Crystal; Functional; P-H distance to the leaving ligand in the reactant [Å]; Total Wiberg-Mayer bond order to the leaving ligand; Relaxed force constant of the bond that breaks [N/m]; Bader charge on the leaving ligand in the reactant [e]; Electronic dissociation energy to unrelaxed fragments [kJ/mol]
gas-phase reaction PH → P + H; PBE0-D3(BJ); 1.427; 1.00; 323; -0.52; 310